Relaxed structures from a DFT study of an adatom of Cl on free-standing monolayer WS2 (2H) under 4% biaxial tension

They can include metastable forms and reference structures, such as a clean host or a free molecule. Learned potentials proposed many of the starting structures, and made any amorphous part.

A slab (ClS72W36, charge -1), relaxed in HSE06:
109
Lattice="19.7116 0 0 -9.8558 17.0708 0 0 0 19" pbc="T T F"
S 0 1.893 6.686
S 3.279 1.892 6.697
S 6.568 1.895 6.696
S 9.856 1.895 6.697
S 13.144 1.894 6.696
S 16.434 1.892 6.697
S -1.64 4.738 6.696
S 1.641 4.738 6.696
S 4.925 4.74 6.696
S 8.212 4.741 6.697
S 11.5 4.741 6.697
S 14.787 4.74 6.696
S -3.284 7.586 6.697
S 0 7.586 6.697
S 3.284 7.586 6.697
S 6.57 7.587 6.697
S 9.856 7.588 6.697
S 13.142 7.587 6.697
S -4.928 10.434 6.698
S -1.642 10.432 6.698
S 1.643 10.432 6.698
S 4.928 10.434 6.698
S 8.213 10.435 6.696
S 11.499 10.435 6.696
S -6.573 13.281 6.697
S -3.286 13.277 6.697
S 0 13.277 6.698
S 3.286 13.277 6.697
S 6.573 13.281 6.697
S 9.856 13.285 6.698
S -8.216 16.123 6.686
S -4.932 16.122 6.697
S -1.644 16.121 6.698
S 1.645 16.121 6.698
S 4.933 16.122 6.697
S 8.216 16.123 6.686
W 0 -0.001 8.212
W 6.567 -0.001 8.213
W 13.145 -0.001 8.213
W -1.631 2.838 8.212
W 1.632 2.838 8.212
W 4.924 2.842 8.211
W 8.212 2.843 8.213
W 11.501 2.843 8.213
W 14.788 2.842 8.21
W -3.283 5.687 8.213
W 0 5.688 8.213
W 3.283 5.687 8.213
W 6.569 5.689 8.213
W 9.856 5.69 8.213
W 13.143 5.689 8.213
W -4.927 8.536 8.214
W -1.642 8.535 8.214
W 1.642 8.535 8.214
W 4.927 8.536 8.214
W 8.213 8.537 8.213
W 11.499 8.537 8.213
W -6.572 11.383 8.213
W -3.285 11.381 8.214
W 0 11.38 8.214
W 3.286 11.381 8.214
W 6.572 11.383 8.213
W 9.856 11.385 8.211
W -8.213 14.239 8.213
W -4.929 14.226 8.213
W -1.643 14.225 8.214
W 1.644 14.225 8.214
W 4.93 14.226 8.213
W 8.213 14.239 8.213
W -6.582 17.064 8.212
W 0 17.069 8.214
W 6.583 17.064 8.212
S 0 1.879 9.742
S 3.277 1.892 9.73
S 6.566 1.896 9.729
S 9.856 1.896 9.73
S 13.147 1.896 9.729
S 16.436 1.891 9.73
S -1.639 4.735 9.73
S 1.639 4.735 9.73
S 4.925 4.738 9.729
S 8.212 4.741 9.729
S 11.5 4.741 9.729
S 14.787 4.738 9.729
S -3.284 7.585 9.73
S 0 7.585 9.73
S 3.284 7.585 9.73
S 6.57 7.587 9.73
S 9.856 7.588 9.729
S 13.142 7.587 9.729
S -4.929 10.434 9.73
S -1.643 10.432 9.731
S 1.643 10.432 9.731
S 4.929 10.434 9.731
S 8.215 10.436 9.73
S 11.497 10.436 9.729
S -6.574 13.283 9.731
S -3.287 13.278 9.731
S 0 13.277 9.731
S 3.287 13.278 9.731
S 6.574 13.284 9.731
S 9.856 13.287 9.731
S -8.229 16.131 9.743
S -4.936 16.122 9.731
S -1.645 16.122 9.731
S 1.645 16.122 9.731
S 4.936 16.122 9.731
S 8.229 16.131 9.744
Cl 9.839 17.062 12.314

A slab (ClS72W36, charge +1), relaxed in HSE06:
109
Lattice="19.7116 0 0 -9.8558 17.0708 0 0 0 19" pbc="T T F"
S 6.573 1.899 7.047
S 9.853 1.899 7.046
S 16.413 1.914 7.05
S 1.648 4.749 7.048
S 4.931 4.743 7.047
S 8.213 4.742 7.047
S 11.495 4.743 7.046
S 14.779 4.75 7.048
S -3.286 7.588 7.046
S 0.001 7.588 7.046
S 3.287 7.587 7.047
S 6.572 7.585 7.048
S 9.855 7.585 7.048
S 13.14 7.587 7.047
S -4.928 10.432 7.047
S -1.642 10.432 7.047
S 1.643 10.431 7.047
S -3.284 13.277 7.047
S -0.001 13.277 7.047
S -4.92 16.122 7.049
S -1.643 16.122 7.047
S 1.634 16.122 7.048
S 0.013 1.913 7.051
S 3.292 1.9 7.054
S 13.135 1.9 7.053
S -1.642 4.743 7.053
S 4.925 10.425 7.05
S 8.213 10.426 7.056
S 11.502 10.426 7.05
S -6.571 13.277 7.055
S 3.286 13.277 7.055
S 6.564 13.259 7.054
S 9.862 13.259 7.055
S -8.193 16.125 7.053
S 4.907 16.125 7.051
S 8.213 16.123 7.121
W 0.064 0.039 8.581
W 6.575 0.002 8.566
W 9.852 0.002 8.566
W 16.362 0.039 8.58
W -1.643 2.847 8.572
W 4.935 2.849 8.567
W 8.213 2.846 8.565
W 11.492 2.849 8.567
W 1.65 2.86 8.571
W 14.777 2.861 8.571
W -3.289 5.695 8.567
W 0.004 5.695 8.567
W 3.29 5.692 8.566
W 6.572 5.69 8.566
W 9.855 5.69 8.566
W 13.137 5.693 8.566
W -4.928 8.535 8.565
W -1.642 8.535 8.565
W 1.643 8.535 8.565
W 4.928 8.531 8.567
W 8.213 8.529 8.569
W 11.498 8.531 8.567
W -6.568 11.375 8.569
W -3.285 11.38 8.565
W 0 11.38 8.565
W 3.283 11.375 8.568
W 6.561 11.368 8.574
W 9.866 11.368 8.575
W -8.212 14.225 8.575
W -4.922 14.226 8.568
W -1.642 14.225 8.565
W 1.637 14.226 8.567
W 4.927 14.225 8.575
W 8.213 14.154 8.585
W -6.554 17.069 8.572
W 3.269 17.069 8.571
S 8.212 16.128 9.943
S 0.017 1.928 10.096
S 3.297 1.904 10.087
S 6.575 1.899 10.085
S 9.852 1.899 10.085
S 13.129 1.904 10.086
S 16.409 1.928 10.095
S -1.643 4.749 10.084
S 4.932 4.744 10.085
S 8.213 4.742 10.084
S 11.495 4.744 10.085
S 1.649 4.755 10.087
S 14.778 4.755 10.087
S -3.285 7.59 10.084
S 0 7.59 10.084
S 3.285 7.587 10.084
S 6.57 7.582 10.086
S 9.856 7.582 10.086
S 13.141 7.587 10.084
S -4.925 10.43 10.085
S -1.642 10.432 10.082
S 1.64 10.43 10.085
S 4.919 10.42 10.089
S 8.213 10.419 10.089
S 11.507 10.42 10.089
S 6.553 13.249 10.099
S 9.873 13.249 10.099
S -6.564 13.274 10.086
S -3.282 13.275 10.085
S -0.003 13.275 10.084
S 3.279 13.274 10.085
S -8.18 16.124 10.097
S -4.913 16.121 10.088
S -1.642 16.122 10.084
S 1.628 16.121 10.087
S 4.894 16.124 10.096
Cl 8.208 16.142 11.954

A slab (ClS72W36, net moment 1 μB), relaxed in HSE06:
109
Lattice="19.7116 0 0 -9.8558 17.0708 0 0 0 19" pbc="T T F"
S -0.015 1.888 6.762
S 3.273 1.888 6.758
S 6.557 1.888 6.758
S 9.841 1.888 6.758
S 13.125 1.888 6.758
S 16.409 1.888 6.758
S -1.659 4.736 6.758
S 1.629 4.736 6.758
S 4.913 4.733 6.759
S 8.198 4.734 6.758
S 11.484 4.734 6.758
S 14.769 4.733 6.759
S -3.3 7.58 6.758
S -0.015 7.579 6.76
S 3.27 7.58 6.758
S 6.556 7.579 6.758
S 9.841 7.579 6.758
S 13.126 7.579 6.758
S -4.943 10.424 6.758
S -1.657 10.424 6.758
S 1.628 10.424 6.758
S 4.913 10.424 6.758
S 8.198 10.424 6.758
S 11.483 10.424 6.758
S -6.584 13.268 6.758
S -3.3 13.269 6.758
S -0.015 13.269 6.758
S 3.27 13.269 6.758
S 6.554 13.268 6.758
S 9.841 13.269 6.759
S -8.227 16.112 6.758
S -4.943 16.114 6.76
S -1.657 16.114 6.758
S 1.627 16.114 6.758
S 4.913 16.114 6.76
S 8.197 16.112 6.758
W 1.638 2.842 8.278
W 4.915 2.835 8.276
W 8.199 2.837 8.275
W 11.483 2.837 8.275
W 14.767 2.835 8.276
W 18.044 2.842 8.278
W -0.015 5.682 8.277
W 3.27 5.685 8.276
W 6.556 5.682 8.275
W 9.841 5.682 8.275
W 13.126 5.682 8.275
W 16.412 5.684 8.276
W -1.658 8.528 8.276
W 1.628 8.528 8.276
W 4.913 8.527 8.275
W 8.198 8.527 8.275
W 11.484 8.527 8.275
W 14.768 8.527 8.275
W -3.3 11.372 8.276
W -0.015 11.372 8.276
W 3.27 11.372 8.276
W 6.555 11.372 8.275
W 9.841 11.372 8.275
W 13.126 11.372 8.275
W -4.942 14.216 8.276
W -1.657 14.217 8.276
W 1.628 14.217 8.276
W 4.912 14.216 8.276
W 8.196 14.216 8.276
W 11.486 14.216 8.276
W -6.585 17.062 8.277
W -3.299 17.062 8.276
W -0.015 17.062 8.276
W 3.269 17.062 8.276
W 6.556 17.062 8.277
W 9.841 17.051 8.278
S -0.015 1.888 9.754
S 3.277 1.888 9.796
S 6.558 1.888 9.793
S 9.841 1.888 9.793
S 13.124 1.888 9.794
S 16.405 1.888 9.796
S -1.66 4.739 9.796
S 1.631 4.739 9.796
S 4.914 4.734 9.793
S 8.198 4.734 9.793
S 11.483 4.734 9.793
S 14.768 4.734 9.793
S -3.301 7.581 9.793
S -0.015 7.58 9.794
S 3.271 7.581 9.793
S 6.556 7.579 9.793
S 9.841 7.579 9.792
S 13.126 7.579 9.793
S -4.943 10.424 9.793
S -1.658 10.424 9.793
S 1.628 10.424 9.793
S 4.913 10.424 9.793
S 8.198 10.423 9.793
S 11.483 10.423 9.793
S -6.584 13.267 9.793
S -3.3 13.269 9.793
S -0.015 13.269 9.793
S 3.27 13.269 9.793
S 6.554 13.267 9.793
S 9.841 13.268 9.793
S -8.224 16.109 9.796
S -4.942 16.113 9.794
S -1.657 16.114 9.793
S 1.627 16.114 9.793
S 4.912 16.113 9.794
S 8.195 16.109 9.796
Cl -0.029 1.863 12.242

A slab (ClS72W36, net moment 1 μB), relaxed in HSE06:
109
Lattice="19.7116 0 0 -9.8558 17.0708 0 0 0 19" pbc="T T F"
S 0.002 1.9 6.759
S 3.286 1.897 6.76
S 6.571 1.897 6.76
S 9.856 1.897 6.76
S 13.141 1.897 6.761
S 16.425 1.899 6.759
S -1.642 4.743 6.761
S 1.643 4.744 6.759
S 4.928 4.742 6.759
S 8.214 4.742 6.76
S 11.499 4.742 6.76
S 14.784 4.744 6.76
S -3.285 7.588 6.76
S 0 7.588 6.76
S 3.285 7.587 6.76
S 6.571 7.587 6.759
S 9.856 7.587 6.76
S 13.142 7.587 6.76
S -4.927 10.432 6.76
S -1.643 10.432 6.76
S 1.642 10.432 6.76
S 4.927 10.431 6.759
S 8.213 10.432 6.76
S 11.5 10.431 6.76
S -6.57 13.277 6.761
S -3.285 13.277 6.76
S 0 13.277 6.76
S 3.285 13.277 6.761
S 6.569 13.275 6.759
S 9.858 13.275 6.759
S -8.21 16.122 6.759
S -4.926 16.122 6.76
S -1.642 16.122 6.76
S 1.641 16.122 6.76
S 4.925 16.122 6.759
S 8.213 16.123 6.763
W 0.01 0.006 8.278
W 3.288 -0.002 8.277
W 6.571 0 8.277
W 9.856 0 8.277
W 13.139 -0.002 8.277
W 16.417 0.006 8.279
W -1.642 2.845 8.278
W 1.643 2.848 8.277
W 4.929 2.845 8.277
W 8.213 2.845 8.277
W 11.498 2.845 8.277
W 14.784 2.848 8.277
W -3.285 5.691 8.277
W 0.001 5.691 8.277
W 3.286 5.691 8.277
W 6.571 5.69 8.277
W 9.856 5.69 8.277
W 13.141 5.691 8.277
W -4.927 8.536 8.277
W -1.642 8.536 8.278
W 1.643 8.536 8.277
W 4.928 8.535 8.277
W 8.213 8.535 8.277
W 11.499 8.535 8.277
W -6.57 11.38 8.277
W -3.285 11.381 8.278
W 0 11.381 8.278
W 3.285 11.38 8.277
W 6.568 11.379 8.277
W 9.859 11.379 8.277
W -8.213 14.226 8.278
W -4.927 14.226 8.277
W -1.642 14.225 8.277
W 1.642 14.226 8.277
W 4.928 14.226 8.278
W 8.213 14.214 8.278
S 0.003 1.903 9.796
S 3.286 1.897 9.794
S 6.571 1.897 9.794
S 9.856 1.897 9.795
S 13.141 1.897 9.794
S 16.424 1.903 9.796
S -1.642 4.743 9.795
S 1.643 4.744 9.795
S 4.928 4.742 9.794
S 8.213 4.742 9.794
S 11.498 4.742 9.795
S 14.784 4.744 9.795
S -3.285 7.587 9.795
S 0 7.587 9.795
S 3.286 7.587 9.794
S 6.571 7.587 9.794
S 9.856 7.587 9.795
S 13.141 7.587 9.795
S -4.927 10.432 9.795
S -1.642 10.432 9.795
S 1.642 10.432 9.795
S 4.927 10.431 9.795
S 8.213 10.432 9.794
S 11.5 10.431 9.795
S -6.57 13.277 9.795
S -3.285 13.277 9.795
S 0 13.277 9.795
S 3.285 13.277 9.795
S 6.567 13.272 9.796
S 9.859 13.272 9.796
S -8.207 16.122 9.796
S -4.926 16.122 9.795
S -1.642 16.123 9.795
S 1.641 16.122 9.795
S 4.922 16.121 9.796
S 8.214 16.122 9.755
Cl 8.241 16.104 12.241

A slab (ClS72W36, net moment 1 μB), relaxed in HSE06:
109
Lattice="19.7116 0 0 -9.8558 17.0708 0 0 0 19" pbc="T T F"
S 0.002 1.902 6.758
S 3.286 1.9 6.759
S 6.571 1.9 6.758
S 9.856 1.9 6.758
S 13.142 1.9 6.759
S 16.426 1.902 6.758
S -1.642 4.745 6.759
S 1.643 4.747 6.758
S 4.929 4.745 6.758
S 8.214 4.745 6.758
S 11.499 4.745 6.758
S 14.784 4.747 6.758
S -3.285 7.591 6.758
S 0 7.591 6.758
S 3.286 7.59 6.758
S 6.571 7.59 6.758
S 9.856 7.59 6.758
S 13.142 7.59 6.758
S -4.927 10.435 6.758
S -1.642 10.435 6.758
S 1.643 10.435 6.758
S 4.927 10.434 6.758
S 8.214 10.436 6.759
S 11.5 10.434 6.758
S -6.57 13.281 6.76
S -3.285 13.28 6.758
S 0 13.28 6.758
S 3.286 13.281 6.759
S 6.57 13.278 6.759
S 9.858 13.278 6.759
S -8.21 16.126 6.758
S -4.926 16.125 6.758
S -1.642 16.125 6.758
S 1.642 16.125 6.758
S 4.926 16.126 6.758
S 8.214 16.126 6.763
W 0.01 0.009 8.278
W 3.288 0.002 8.276
W 6.572 0.003 8.275
W 9.856 0.003 8.275
W 13.139 0.002 8.276
W 16.417 0.009 8.278
W -1.642 2.848 8.277
W 4.929 2.849 8.275
W 8.214 2.848 8.275
W 11.499 2.849 8.275
W 1.643 2.851 8.276
W 14.785 2.851 8.276
W -3.285 5.694 8.276
W 0.001 5.694 8.276
W 3.286 5.694 8.275
W 6.571 5.693 8.275
W 9.856 5.693 8.275
W 13.141 5.694 8.275
W -4.927 8.539 8.276
W -1.642 8.539 8.276
W 1.643 8.539 8.275
W 4.928 8.538 8.275
W 8.214 8.538 8.275
W 11.499 8.538 8.275
W -6.569 11.383 8.276
W -3.285 11.384 8.276
W 0 11.384 8.276
W 3.285 11.383 8.276
W 6.569 11.382 8.276
W 9.859 11.383 8.276
W -8.212 14.229 8.277
W -4.926 14.229 8.276
W -1.642 14.229 8.275
W 1.642 14.229 8.276
W 4.928 14.229 8.277
W 8.213 14.217 8.278
S 0.003 1.906 9.796
S 3.287 1.9 9.793
S 6.571 1.9 9.793
S 9.856 1.9 9.793
S 13.141 1.9 9.793
S 16.424 1.906 9.796
S -1.642 4.746 9.793
S 1.644 4.747 9.793
S 4.929 4.745 9.793
S 8.214 4.745 9.792
S 11.499 4.745 9.793
S 14.784 4.747 9.793
S -3.285 7.591 9.793
S 0.001 7.591 9.793
S 3.286 7.59 9.793
S 6.571 7.59 9.793
S 9.856 7.59 9.793
S 13.142 7.59 9.793
S -4.927 10.435 9.793
S -1.642 10.435 9.793
S 1.643 10.435 9.793
S 4.927 10.433 9.793
S 8.214 10.434 9.793
S 11.501 10.434 9.793
S -6.569 13.28 9.794
S -3.284 13.28 9.793
S 0 13.28 9.793
S 3.284 13.28 9.794
S 6.567 13.275 9.796
S 9.86 13.275 9.796
S -8.206 16.125 9.796
S -4.925 16.125 9.793
S -1.642 16.126 9.793
S 1.641 16.125 9.793
S 4.922 16.125 9.796
S 8.213 16.126 9.755
Cl 8.189 16.163 12.242

A slab (ClS72W36, charge -1), relaxed in HSE06:
109
Lattice="19.7116 0 0 -9.8558 17.0708 0 0 0 19" pbc="T T F"
S -0.01 1.874 6.767
S 3.281 1.875 6.768
S 6.569 1.877 6.768
S 9.856 1.877 6.767
S 13.145 1.875 6.765
S 16.437 1.875 6.766
S -1.642 4.718 6.773
S 1.636 4.723 6.767
S 4.925 4.723 6.767
S 8.213 4.723 6.766
S 11.501 4.723 6.765
S 14.79 4.724 6.765
S -3.283 7.568 6.77
S -0.002 7.568 6.771
S 3.282 7.57 6.768
S 6.569 7.57 6.766
S 9.857 7.571 6.765
S 13.144 7.571 6.766
S -4.927 10.416 6.769
S -1.642 10.415 6.771
S 1.642 10.416 6.77
S 4.926 10.417 6.767
S 8.213 10.418 6.764
S 11.5 10.417 6.766
S -6.571 13.263 6.77
S -3.286 13.261 6.771
S 0 13.261 6.771
S 3.286 13.263 6.77
S 6.568 13.266 6.765
S 9.859 13.266 6.765
S -8.219 16.109 6.774
S -4.931 16.105 6.771
S -1.643 16.105 6.77
S 1.646 16.105 6.771
S 4.935 16.109 6.774
S 8.214 16.117 6.766
W 1.631 2.821 8.278
W 4.925 2.826 8.283
W 8.213 2.826 8.284
W 11.501 2.827 8.281
W 14.794 2.822 8.275
W 18.069 2.819 8.297
W -0.002 5.67 8.288
W 3.282 5.671 8.283
W 6.569 5.672 8.282
W 9.857 5.673 8.281
W 13.144 5.672 8.28
W 16.428 5.67 8.287
W -1.643 8.518 8.287
W 1.641 8.518 8.286
W 4.926 8.519 8.283
W 8.213 8.52 8.281
W 11.5 8.519 8.282
W 14.785 8.518 8.285
W -3.285 11.364 8.287
W 0 11.364 8.287
W 3.285 11.365 8.285
W 6.571 11.366 8.28
W 9.856 11.366 8.28
W 13.141 11.365 8.285
W -4.929 14.209 8.288
W -1.643 14.209 8.287
W 1.644 14.209 8.287
W 4.93 14.212 8.287
W 8.213 14.221 8.274
W 11.497 14.211 8.287
W -6.575 17.054 8.289
W -3.287 17.053 8.287
W 0.001 17.053 8.286
W 3.29 17.054 8.287
W 6.58 17.059 8.296
W 9.847 17.059 8.297
S -0.009 1.875 9.824
S 3.276 1.881 9.802
S 6.568 1.88 9.801
S 9.858 1.88 9.8
S 13.15 1.882 9.8
S 16.434 1.876 9.822
S -1.644 4.721 9.809
S 1.639 4.717 9.801
S 4.926 4.724 9.799
S 8.213 4.725 9.798
S 11.501 4.724 9.797
S 14.786 4.717 9.799
S -3.285 7.568 9.803
S -0.001 7.568 9.804
S 3.285 7.568 9.801
S 6.571 7.57 9.798
S 9.856 7.57 9.797
S 13.142 7.568 9.799
S -4.929 10.415 9.802
S -1.643 10.415 9.804
S 1.643 10.415 9.803
S 4.93 10.417 9.8
S 8.213 10.418 9.796
S 11.497 10.417 9.799
S -6.573 13.261 9.804
S -3.286 13.26 9.804
S 0.001 13.261 9.804
S 3.288 13.262 9.804
S 6.577 13.267 9.799
S 9.849 13.267 9.799
S -8.219 16.107 9.809
S -4.93 16.106 9.805
S -1.642 16.106 9.803
S 1.645 16.106 9.804
S 4.934 16.108 9.809
S 8.213 16.114 9.822
Cl 18.072 0.923 12.236

A slab (ClS72W36, charge +1), relaxed in rev-vdW-DF2:
109
Lattice="19.801 0 0 -9.9005 17.1482 0 0 0 19" pbc="T T F"
S 0.01 1.921 7.007
S 3.306 1.909 7.011
S 6.603 1.908 7.004
S 9.899 1.908 7.004
S 13.195 1.908 7.012
S 16.49 1.921 7.008
S -1.65 4.764 7.011
S 1.654 4.77 7.006
S 4.953 4.764 7.004
S 8.251 4.763 7.004
S 11.548 4.764 7.004
S 14.847 4.77 7.007
S -3.301 7.622 7.004
S 0.001 7.622 7.004
S 3.301 7.621 7.005
S 6.601 7.619 7.004
S 9.9 7.619 7.004
S 13.2 7.621 7.004
S -4.95 10.479 7.004
S -1.65 10.48 7.004
S 1.65 10.479 7.005
S 4.947 10.473 7.007
S 8.25 10.473 7.012
S 11.554 10.473 7.007
S -6.6 13.337 7.011
S -3.299 13.338 7.004
S 0 13.338 7.005
S 3.3 13.337 7.012
S 6.592 13.321 7.008
S 9.908 13.321 7.008
S -8.232 16.197 7.007
S -4.942 16.196 7.006
S -1.65 16.197 7.004
S 1.643 16.196 7.007
S 4.932 16.197 7.008
S 8.251 16.196 7.054
W 3.315 -0.001 8.544
W 6.605 0.003 8.539
W 9.896 0.003 8.54
W 13.186 -0.001 8.545
W -1.65 2.86 8.546
W 1.656 2.872 8.544
W 4.956 2.862 8.54
W 8.25 2.859 8.539
W 11.545 2.862 8.541
W 14.845 2.872 8.545
W -3.303 5.72 8.541
W 0.003 5.72 8.541
W 3.305 5.718 8.539
W 6.601 5.716 8.539
W 9.899 5.716 8.539
W 13.196 5.718 8.539
W -4.951 8.574 8.539
W -1.65 8.574 8.538
W 1.651 8.574 8.539
W 4.951 8.569 8.54
W 8.251 8.567 8.541
W 11.55 8.569 8.539
W -6.598 11.427 8.541
W -3.3 11.432 8.538
W 0 11.432 8.539
W 3.299 11.427 8.542
W 6.592 11.42 8.545
W 9.909 11.42 8.545
W -8.249 14.289 8.546
W -4.945 14.291 8.541
W -1.65 14.291 8.539
W 1.645 14.291 8.542
W 4.949 14.289 8.547
W 0.058 0.033 8.55
W 16.444 0.033 8.55
W 8.251 14.224 8.55
S 8.251 16.196 9.917
S 0.015 1.931 10.082
S 3.311 1.912 10.075
S 6.604 1.908 10.074
S 9.897 1.908 10.075
S 13.19 1.912 10.076
S 16.486 1.931 10.083
S -1.65 4.771 10.074
S 1.656 4.776 10.076
S 4.954 4.766 10.074
S 8.25 4.763 10.073
S 11.547 4.766 10.075
S 14.845 4.776 10.076
S -3.3 7.625 10.074
S 0 7.625 10.074
S 3.301 7.621 10.074
S 6.6 7.617 10.075
S 9.901 7.617 10.075
S 13.2 7.621 10.074
S -4.948 10.478 10.074
S -1.65 10.48 10.072
S 1.648 10.478 10.074
S 4.943 10.468 10.077
S 8.251 10.467 10.076
S 11.558 10.468 10.076
S -6.594 13.334 10.074
S -3.297 13.336 10.074
S -0.003 13.336 10.074
S 3.294 13.334 10.075
S 6.586 13.312 10.083
S 9.916 13.312 10.083
S -8.22 16.196 10.082
S -4.937 16.195 10.076
S -1.65 16.196 10.074
S 1.636 16.195 10.077
S 4.921 16.196 10.083
Cl 8.252 16.197 11.996

A slab (ClS72W36, net moment 1 μB), relaxed in rev-vdW-DF2:
109
Lattice="19.801 0 0 -9.9005 17.1482 0 0 0 19" pbc="T T F"
S 8.25 16.195 6.745
S 0 1.909 6.755
S 3.3 1.905 6.76
S 6.6 1.905 6.76
S 9.9 1.905 6.76
S 13.2 1.905 6.76
S 16.5 1.91 6.755
S -1.65 4.764 6.76
S 1.65 4.766 6.759
S 4.95 4.763 6.76
S 8.25 4.763 6.76
S 11.55 4.763 6.76
S 14.851 4.766 6.759
S -3.3 7.622 6.76
S 0 7.622 6.76
S 3.3 7.621 6.76
S 6.6 7.621 6.76
S 9.9 7.621 6.76
S 13.201 7.621 6.76
S -4.95 10.479 6.76
S -1.65 10.479 6.761
S 1.649 10.479 6.76
S 4.948 10.478 6.76
S 8.25 10.479 6.761
S 11.552 10.478 6.76
S -6.599 13.337 6.761
S -3.3 13.337 6.76
S -0.001 13.337 6.76
S 3.299 13.337 6.761
S 6.598 13.335 6.758
S 9.903 13.335 6.758
S -8.247 16.194 6.756
S -4.948 16.194 6.76
S -1.65 16.195 6.76
S 1.648 16.194 6.76
S 4.946 16.194 6.756
W 0.005 0.004 8.287
W 6.601 0 8.293
W 9.9 0 8.293
W 16.495 0.004 8.287
W -1.65 2.858 8.292
W 1.649 2.86 8.291
W 4.95 2.857 8.293
W 8.25 2.858 8.293
W 11.551 2.858 8.293
W 14.852 2.86 8.291
W -3.3 5.717 8.293
W 0 5.717 8.293
W 3.3 5.716 8.293
W 6.6 5.716 8.293
W 9.901 5.716 8.293
W 13.2 5.716 8.293
W -4.95 8.574 8.293
W -1.65 8.574 8.294
W 1.65 8.574 8.293
W 4.95 8.573 8.293
W 8.25 8.574 8.293
W 11.551 8.573 8.293
W -6.6 11.431 8.294
W -3.3 11.432 8.294
W 0 11.432 8.294
W 3.299 11.431 8.293
W 6.598 11.431 8.293
W 9.903 11.431 8.293
W -8.25 14.29 8.293
W -4.949 14.29 8.293
W -1.65 14.29 8.294
W 1.649 14.29 8.293
W 4.95 14.29 8.293
W 8.25 14.283 8.289
W -6.599 17.146 8.292
W 3.299 17.146 8.292
S 0.001 1.907 9.825
S 3.299 1.905 9.825
S 6.6 1.905 9.826
S 9.901 1.905 9.826
S 13.202 1.905 9.825
S 16.499 1.907 9.825
S -1.65 4.763 9.826
S 1.65 4.764 9.826
S 4.95 4.763 9.826
S 8.25 4.763 9.826
S 11.551 4.763 9.826
S 14.851 4.764 9.826
S -3.3 7.621 9.827
S 0 7.621 9.827
S 3.3 7.621 9.827
S 6.6 7.621 9.826
S 9.9 7.621 9.826
S 13.201 7.621 9.827
S -4.95 10.479 9.827
S -1.65 10.479 9.827
S 1.649 10.479 9.827
S 4.948 10.478 9.826
S 8.25 10.479 9.826
S 11.552 10.478 9.826
S -6.6 13.337 9.826
S -3.3 13.337 9.827
S -0.001 13.337 9.827
S 3.299 13.337 9.826
S 6.598 13.335 9.826
S 9.903 13.335 9.826
S -8.249 16.196 9.825
S -4.949 16.195 9.826
S -1.65 16.195 9.827
S 1.649 16.195 9.826
S 4.949 16.196 9.825
S 8.25 16.202 9.772
Cl 8.241 16.481 12.255

A slab (ClS72W36, charge -1), relaxed in rev-vdW-DF2:
109
Lattice="19.801 0 0 -9.9005 17.1482 0 0 0 19" pbc="T T F"
S -0.008 1.9 6.779
S 3.298 1.9 6.784
S 6.6 1.902 6.787
S 9.901 1.902 6.787
S 13.203 1.9 6.783
S 16.51 1.9 6.779
S -1.65 4.758 6.79
S 1.645 4.763 6.784
S 4.948 4.762 6.785
S 8.25 4.761 6.786
S 11.553 4.762 6.784
S 14.857 4.764 6.783
S -3.298 7.62 6.79
S -0.002 7.62 6.79
S 3.297 7.622 6.787
S 6.599 7.622 6.787
S 9.902 7.623 6.786
S 13.204 7.623 6.786
S -4.948 10.481 6.791
S -1.65 10.48 6.792
S 1.649 10.48 6.791
S 4.948 10.482 6.787
S 8.251 10.482 6.785
S 11.553 10.482 6.787
S -6.6 13.34 6.791
S -3.3 13.338 6.792
S 0 13.337 6.792
S 3.3 13.34 6.79
S 6.598 13.342 6.784
S 9.904 13.342 6.784
S -8.255 16.198 6.791
S -4.952 16.194 6.791
S -1.65 16.193 6.791
S 1.652 16.194 6.79
S 4.955 16.198 6.79
S 8.251 16.205 6.78
W 3.296 0 8.322
W 6.599 -0.001 8.322
W 9.902 -0.002 8.322
W 13.205 0 8.321
W 16.511 0.006 8.325
W 19.791 0.006 8.326
W 18.151 2.847 8.325
W 1.639 2.852 8.307
W 4.948 2.856 8.317
W 8.251 2.855 8.319
W 11.553 2.856 8.316
W 14.862 2.852 8.306
W -3.298 5.713 8.321
W -0.002 5.713 8.321
W 3.297 5.715 8.317
W 6.599 5.715 8.318
W 9.902 5.715 8.317
W 13.204 5.715 8.316
W -4.948 8.574 8.321
W -1.65 8.574 8.323
W 1.648 8.574 8.322
W 4.948 8.575 8.319
W 8.251 8.576 8.318
W 11.553 8.575 8.319
W -6.6 11.434 8.322
W -3.3 11.432 8.325
W 0 11.432 8.324
W 3.3 11.434 8.322
W 6.6 11.436 8.317
W 9.901 11.436 8.317
W -8.252 14.294 8.322
W -4.95 14.29 8.324
W -1.65 14.29 8.325
W 1.651 14.29 8.324
W 4.952 14.294 8.321
W 8.251 14.303 8.308
S 13.211 1.907 9.849
S 1.646 4.754 9.85
S 4.947 4.762 9.849
S 8.251 4.763 9.85
S 11.554 4.761 9.848
S 14.855 4.754 9.849
S 9.901 7.621 9.85
S 8.251 10.483 9.849
S 6.607 13.346 9.85
S -0.011 1.899 9.871
S 3.29 1.907 9.85
S 6.598 1.906 9.853
S 9.904 1.906 9.852
S 16.512 1.899 9.87
S -1.65 4.755 9.857
S -3.299 7.618 9.855
S -0.001 7.618 9.855
S 3.299 7.619 9.852
S 6.6 7.622 9.85
S 13.202 7.619 9.852
S -4.951 10.479 9.855
S -1.65 10.479 9.857
S 1.651 10.479 9.855
S 4.952 10.482 9.852
S 11.549 10.482 9.852
S -6.603 13.34 9.856
S -3.3 13.338 9.858
S 0.001 13.338 9.857
S 3.303 13.34 9.855
S 9.894 13.346 9.85
S -8.258 16.2 9.858
S -4.953 16.197 9.856
S -1.65 16.196 9.856
S 1.654 16.197 9.855
S 4.958 16.2 9.857
S 8.25 16.208 9.871
Cl 18.15 0.953 12.221
